Calculated properties

| Formula | Symmetry | Case | Theory | Remark | Result |
|---|---|---|---|---|---|
| Ba2Sr2P2O | I4/mmm | +1% biaxial strain in the (001) plane | SevenNet-0+D3(BJ) (machine-learned potential) | - | lowest Γ-point phonon frequency excluding acoustic modes (imaginary reported as negative) 48.34 1/cm |
| tetragonal ordered Au<sub>2</sub>Te<sub>0.5</sub>Se<sub>0.5</sub> | No. 99 | - | DFT (LDA) | - | density of states N(E) averaged over approximately E<sub>F</sub> ± 0.4 eV 0.093 states/eV per atom |
| monoclinic La<sub>2</sub>SnSe<sub>4</sub> | No. 12 | cell parameters taken from Y<sub>2</sub>SnSe<sub>4</sub> | DFT-r2SCAN | - | mean distance to the closest neighbouring atom 2.875 Å; average La-site bond length (6 nearest neighbors) 2.967 Å |
| monoclinic InAl<sub>2</sub>P<sub>2</sub>As | No. 8 | - | B1WC | - | computed E<sub>g</sub>^dir 2.455 eV |
| Ti2AlC MAX phase | P63/mmc | - | MS2 | - | formation energy -0.8 eV/atom |
| InGa2B2P5 | R3m | - | DFT-PBEsol | - | C<sub>44</sub> 51.21 GPa; Poisson's ratio (Voigt–Reuss–Hill average) 0.263; theoretical Vickers hardness (H<sub>v</sub>, empirical model) 8.013 GPa; longitudinal wave velocity of the polycrystalline aggregate 6.346 km/s; transverse sound velocity v<sub>t</sub> of the polycrystalline aggregate 3.598 km/s; Debye temperature from elastic constants 459.2 K |
| orthorhombic Sc<sub>4</sub>PdAg | No. 65 | - | MACE-MPA-0 (machine-learned potential) | - | formation energy -0.3 eV/atom |
| tetragonal ordered Mg<sub>0.5</sub>Zn<sub>0.25</sub>Hg<sub>0.25</sub>S | No. 111 | - | DFT-r2SCAN | - | lowest Γ-point phonon frequency excluding acoustic modes (imaginary reported as negative) 44.45 1/cm |
| RbMg4P2Sb | P4/mmm | on the lattice of RbMg4P2As | DFT-r2SCAN | - | computed energy band gap 1.2 eV |
| trigonal Ti<sub>3</sub>Mo<sub>2</sub>Ge<sub>3</sub>C<sub>8</sub> | No. 156 | - | PET-OMAD-S (machine-learned potential) | - | lowest Γ-point phonon frequency excluding acoustic modes (imaginary reported as negative) 36.67 1/cm |
| trigonal Pd<sub>2</sub>AgSn<sub>2</sub> | No. 156 | - | DFT-r2SCAN | - | density of states N(E) averaged over approximately E<sub>F</sub> ± 0.2 eV 0.297 states/eV per atom; free-carrier plasma energy averaged over all directions 5.212 eV; intraband plasma frequency ω<sub>p</sub> (E ∥ ab) 5.737 eV; Drude plasma energy ħω_p along the c axis 3.958 eV; direction-averaged resistivity scaling figure of merit (ρ<sub>0λ</sub>) 15.59 10⁻¹⁶ Ω m²; ρλ perpendicular to the c-axis 13.40 10⁻¹⁶ Ω m² |
| rhombohedral Sc<sub>3</sub>S<sub>2</sub> | No. 166 | under uniaxial strain of +2.4% in the [0001] direction | DFT-HSE06 | - | density of states N(E) averaged over approximately E<sub>F</sub> ± 0.2 eV 0.571 states/eV per atom |
| orthorhombic PdPtSi<sub>2</sub> | No. 31 | - | DFT-r2SCAN | - | ρ<sub>calc</sub> 9.952 g/cc; mean distance to the closest neighbouring atom 2.423 Å; lattice parameter a 3.559 Å; b lattice parameter 5.585 Å; c lattice constant 6.006 Å; average Pd-site bond length (10 nearest neighbors) 2.671 Å |
| trigonal ordered Sn<sub>0.25</sub>Ge<sub>1.75</sub>C | No. 156 | under uniaxial strain of +1% in the [11-20] direction | PET-MAD-S 1.6 (machine-learned potential) | without LO-TO splitting | top zone-centre optical mode 703 1/cm |
| orthorhombic SnBi<sub>3</sub> | No. 25 | - | DFT-PBEsol | doubtful | ⟨v<sub>F</sub>⟩ 6.344 10⁵ m/s |
| cubic MgY<sub>3</sub>O | No. 221 | - | DFT-HSE06 | - | transverse sound velocity v<sub>t</sub> of the polycrystalline aggregate 3.433 km/s; Debye temperature from elastic constants 399.8 K |